Crystal & System & Method & ZPVE correction to ΔE$_{rxn}$ (product relative to separated reactants) [eV] \\
\hline
bare Si(111), with adatoms and rest atoms (2×2) & etch step Cl2(g) → 2 Cl (each on 1 Si) (Cl2 breaking its Cl-Cl bond), 1.54 nm² cell & r²SCAN+rVV10 & 0.07 \\